Calculated properties

hybrid DFT (HSE06) gives the (10-11) face of Cu2Ni2Ru [R-3m, No. 166] (film thickness 6.6 Å) an electronic density of states near the Fermi level (within about 0.2 eV) of 0.601 states/eV per atom. DFT-PBEsol predicts that the (10-10) face of InPdBa [P-62m, No. 189] (film thickness 13.4 Å) (remark: doubtful) has an electronic density of states near the Fermi level (within about 0.2 eV) of 0.635 states/eV per atom. DFT (r2SCAN) predicts that PtSeTe [C2/m] has an electronic density of states near the Fermi level (within about 0.2 eV) of 0.350 states/eV per atom. DFT-PBEsol predicts that the (100) face of Pd3Pt4Ir [I4/mmm, No. 139] (film thickness 3.9 Å) (remark: doubtful) has an electronic density of states near the Fermi level (within about 0.2 eV) of 1.646 states/eV per atom. SCAN+rVV10 gives Y3GeTe2 [P-3m1, No. 164] an electronic density of states near the Fermi level (within about 0.2 eV) of 0.322 states/eV per atom. HSE12 gives Y5AsSb4 [I4/mmm, No. 139] an electronic density of states near the Fermi level (within about 0.2 eV) of 0.058 states/eV per atom. HSE12s gives the (11-20) surface of MgSc4PdCu2 [R-3m] (7.0 Å film) an electronic density of states near the Fermi level (within about 0.2 eV) of 0.859 states/eV per atom. rMS-RPBEl gives the (11-20) face of Al4CuNi2 [R-3m, No. 166] (film thickness 4.1 Å) an electronic density of states near the Fermi level (within about 0.2 eV) of 0.534 states/eV per atom. SOGGA predicts that NiPd2 [Immm, No. 71] has an electronic density of states near the Fermi level (within about 0.2 eV) of 1.623 states/eV per atom, an avg. Fermi velocity v_F of 2.566 10⁵ m/s, a spin polarisation of the electronic states near the Fermi level of -73.06 % and a maximum atom-resolved spin moment of 0.876 Bohr magnetons. DFT-PBEsol predicts that a (10-10)-oriented film of Sn2In3PtY3 (ca. 13 Å thick, in the ordered crystal's own setting, outermost Sn sites occupied by Ge) has an electronic density of states near the Fermi level (within about 0.2 eV) of 0.391 states/eV per atom. DFT (r2SCAN) gives the (100) surface of SnHgS2 [P-1] (3.7 Å film) an electronic density of states near the Fermi level (within about 0.2 eV) of 0.214 states/eV per atom. r2SCAN+rVV10 predicts that MnNb2Si2 [P4/mbm, No. 127] (remark: not the ground state) has an electronic density of states near the Fermi level (within about 0.2 eV) of 0.386 states/eV per atom, a spin polarisation of the electronic states near the Fermi level of 42.29 % and a maximum atom-resolved spin moment of 3.457 Bohr magnetons.